Simulation summary

## zinc blende gallium arsenide (space group F$\bar{4}$3m), S–As defect pair (SAs–AsGa), charge +1, C3v symmetry, atom: the defect's S, with 3 Ga as neighbours
r2SCAN results
on-site force constant along the stiffest axis (all other atoms fixed): 9.98 eV/Å²
second-largest eigenvalue of the single-atom Hessian (all other atoms frozen): 9.97 eV/Å²
on-site force constant along the softest direction (all other atoms fixed): 3.27 eV/Å²

## m-zirconium dioxide, Si–N defect pair (SiZr–NO), charge +2, at a 3-fold site of O, C1 symmetry, atom: the defect's Si, with 4 O and 1 N as neighbours
r2SCAN results
on-site force constant along the stiffest axis (all other atoms fixed): 34.8 eV/Å²
second-largest eigenvalue of the single-atom Hessian (all other atoms frozen): 30.1 eV/Å²
on-site force constant along the softest direction (all other atoms fixed): 29.5 eV/Å²